Q: What does GGA-PBEsol give for a neutral magnesium vacancy defect (Vac_{Mg}) in Mg2NCl [R-3m] (supercell of 28 atoms)?
A: The net spin magnetic moment per cell is 2 μB and the largest on-site spin moment is 0.300 μB.

Q: What does GGA-PBE give for a neutral Ga vacancy (next to 4 P) in Ga4P3As [Amm2] (32-atom cell) (remark: doubtful)?
A: The net spin magnetic moment per cell is 1.013 μB.

Task: estimate the r²SCAN result for neutral interstitial fluorine (F_{i}) in hexagonal graphite (C) (supercell of 48 atoms) (remark: doubtful: the moment doesn't fit the electron count, so bands are partly filled on this k-mesh).
Answer: net spin magnetic moment per cell 0.556 μB and largest on-site spin moment 0.058 μB

Task: estimate the RPBE result for bromine incorporated on the sulfur sublattice (Br_{S}) in marcasite FeS2 (doped at 1 in 16, biaxially strained by +2% in the (001) plane).
Answer: net spin magnetic moment per cell 0.986 μB and largest on-site spin moment 0.278 μB

Q: What does GGA-PBE give for gold incorporated on the mercury sublattice (Au_{Hg}) in ordered Hg0.25Zn0.75S0.75Se0.25 [P3m1] (1/4 substitution) (remark: doubtful: the moment doesn't fit the electron count, so bands are partly filled on this k-mesh)?
A: The net spin magnetic moment per cell is 0.556 μB and the largest on-site spin moment is 0.082 μB.

Task: estimate the GGA-PBEsol result for a neutral gallium vacancy defect (Vac_{Ga}) (next to 3 As and 1 P) in ordered In0.6Ga0.4P0.6As0.4 [Cm] (supercell of 30 atoms) (remark: doubtful).
Answer: net spin magnetic moment per cell 0.249 μB and largest on-site spin moment 0.040 μB

Task: estimate the GGA-PBE result for a neutral molybdenum vacancy defect (Vac_{Mo}) (next to 4 S and 2 Se) in a sheet of Mo2WS2Se4 (supercell of 27 atoms) (remark: doubtful: the moment doesn't fit the electron count, so bands are partly filled on this k-mesh).
Answer: net spin magnetic moment per cell 1.466 μB and largest on-site spin moment 0.173 μB

Task: estimate the rev-vdW-DF2 result for iron incorporated on the nickel sublattice (Fe_{Ni}) in beta-H2NiO2 (1/9 substitution).
Answer: net spin magnetic moment per cell 20 μB and largest on-site spin moment 3.678 μB

Q: What does LDA give for bismuth incorporated on the zirconium sublattice (Bi_{Zr}) in ordered Hf0.5Zr0.5S2 [C2/m] (x_Bi = 25%) (remark: doubtful)?
A: The net spin magnetic moment per cell is 0.183 μB and the largest on-site spin moment is 0.017 μB.

Task: estimate the r²SCAN result for a neutral yttrium vacancy defect (Vac_{Y}) in Y2O3 [R-3c] (supercell of 30 atoms).
Answer: net spin magnetic moment per cell 3 μB and largest on-site spin moment 0.362 μB

Task: estimate the HSE result for a neutral gallium vacancy defect (Vac_{Ga}) (site 2 of 2) in ordered Sc0.25Al0.25Ga0.5N [R3m] (biaxial ε∥ = +0.8% on (0001), 32 atoms/cell) (remark: doubtful).
Answer: net spin magnetic moment per cell 2.997 μB

Task: estimate the PBE+D3(BJ) result for a neutral zirconium vacancy defect (Vac_{Zr}) in ordered Zr0.5Ti0.5S2 [P-3m1] (biaxial ε∥ = +1% on (0001), 24 atoms/cell) (remark: doubtful: the moment doesn't fit the electron count, so bands are partly filled on this k-mesh).
Answer: net spin magnetic moment per cell 2.353 μB and largest on-site spin moment 0.212 μB